C22H16N2O14 (P-1) by r2SCAN+rVV10 → energy above hull 237 meV/atom, cohesive energy 5.24 eV/atom, density 1.75 g/cm³